Q: What does BEEF-vdW give for neutral carbon in an interstitial position in Ir3Cu (C2/m) (Ir-rich limit, 36-atom supercell) (remark: doubtful: it includes the strain energy of another functional's geometry)?
A: The ΔE_f is 2.24 eV.

Task: estimate the AM05 result for a neutral calcium-site vacancy (10-fold site) in Ca4Bi2O (I4/mmm) (35-atom cell, chemical potentials of the pure elements) (remark: doubtful: it includes the strain energy of another functional's geometry).
Answer: ΔE_f 3.55 eV

Task: estimate the r²SCAN result for a neutral cadmium-site vacancy in CdPbAs2 (I-42d) (32-atom cell, chemical potentials of the pure elements).
Answer: ΔE_f 2.38 eV

Q: What does HSE give for neutral tin on the silicon site (site 3 of 4) in ordered Sn0.0625Si0.4375Ge0.5 (Amm2) (48-atom cell, chemical potentials of the pure elements) (remark: doubtful: it includes the strain energy of another functional's geometry)?
A: The ΔE_f is 0.16 eV.

Task: estimate the PET-MAD-S 1.6 (machine-learned potential) result for neutral silver on the tin site (4-fold site) in Ba2Ag4Sn3Ge (P-4m2) (30-atom cell, chemical potentials of the pure elements).
Answer: ΔE_f 0.57 eV

Q: What does PET-MAD-S 1.6 (machine-learned potential) give for neutral interstitial copper in copper trifluoride (CuF3) (Im-3) (F-rich limit, 32-atom supercell)?
A: The ΔE_f is 3.23 eV.

Q: What does r²SCAN give for a neutral nickel-site vacancy (next to 1 Co, 3 Mn and 8 Ni) in MnCoNi6 (C2/m) (32-atom cell, chemical potentials of the pure elements)?
A: The ΔE_f is 1.61 eV.

Task: estimate the DFT-LDA result for a neutral Pt vacancy (site 3 of 6) in Ir2Pt6GeSi7 (Pm) (32-atom cell, from the pure elements) (remark: doubtful: it includes the strain energy of another functional's geometry).
Answer: ΔE_f 1.90 eV

Task: estimate the r²SCAN result for a neutral gallium-site vacancy in LiCd2GaS4 (I-42m) (32-atom cell, chemical potentials of the pure elements).
Answer: ΔE_f 6.53 eV

Task: estimate the r²SCAN result for a neutral Ni vacancy (4-fold site) in IrNi3Ge2 (Pmc21) (24-atom cell, from the pure elements).
Answer: ΔE_f 0.51 eV

Q: What does r2SCAN+D3(BJ)-ATM give for a neutral iodine-site vacancy in ZrCl2I2 (P2/c) (30-atom cell, chemical potentials of the pure elements) (remark: doubtful: it includes the strain energy of another functional's geometry)?
A: The ΔE_f is 2.42 eV.

Q: What does r²SCAN give for a neutral Pb vacancy (4-fold site) in PtPb3Bi (P42/mnm) (40-atom cell, from the pure elements) (remark: doubtful)?
A: The ΔE_f is 1.12 eV.

Task: estimate the r²SCAN result for a neutral cadmium-site vacancy in Cs2AuCdO (P-1) (30-atom cell, chemical potentials of the pure elements).
Answer: ΔE_f 1.47 eV

Task: estimate the GGA-PBEsol result for a neutral calcium-site vacancy in CaNiCuSi2 (I-4m2) (25-atom cell, chemical potentials of the pure elements).
Answer: ΔE_f 3.79 eV

Task: estimate the SOGGA result for a neutral nickel-site vacancy in RuPtNiAl3 (P4mm) (24-atom cell, chemical potentials of the pure elements) (remark: doubtful: it includes the strain energy of another functional's geometry).
Answer: ΔE_f 1.60 eV

Task: estimate the PBEsol+D3(BJ) result for a neutral sulfur-site vacancy in GaAlSeS (P-3m1) (32-atom cell, chemical potentials of the pure elements) (remark: doubtful: it includes the strain energy of another functional's geometry).
Answer: ΔE_f 3.15 eV